Simulation summary

Q: What does HSE06 give for Ag5Tl3 [C2/m]?
A: The theoretical Eg is 0.00 eV.

Q: What does HSE06 give for Rb3K2AuSb2 [R-3m]?
A: The theoretical Eg^dir is 1.640 eV and the directional harmonic mean hole mass ⟨1/mh*⟩⁻¹ is 0.864 m_e.

Task: estimate the r2SCAN result for MnCo5Ga6 [Immm].
Answer: electronic density of states near the Fermi level (within about 0.4 eV) 0.454 states/eV per atom, spin polarisation in the vicinity of the Fermi level 1.36 % and largest on-site spin moment 3.391 μB

Q: What does r2SCAN give for Fe4Ag3Pt2 [Imm2]?
A: The electronic density of states near the Fermi level (within about 0.2 eV) is 0.620 states/eV per atom, the spin polarisation in the vicinity of the Fermi level is -60.39 % and the largest on-site spin moment is 3.241 μB.